Al₃BAsP₃ in Cm, #8 by DFT (r2SCAN) => calculated bandgap energy 1.43 eV